Compound	System	Functional	Remark	Adsorbate binding energy E_b (more negative = stronger binding) [eV]
CoCp(CO)2 adsorbed on AlN(0001), with NH2 on three in four of the top Al atoms and NH3 on the rest	coverage 1.00 per nm², intact	ωB97M-V//r2SCAN+rVV10	not checked against measurements; the slab has an unscreened polarization field	-0.63